Q: What does DFT-HSE06 give for P migration along Si²⁺-O-Si⁴⁺ at the Si(001)/SiO<sub>2</sub> interface in charge state +1 (model B, across site 29, Si-O-Si angle 160°)?
A: The defect formation energy relative to the atom in c-Si and an equally charged host is 3.35 eV, the ΔE of the hop is 0.440 eV and the diffusion barrier is 1.40 eV.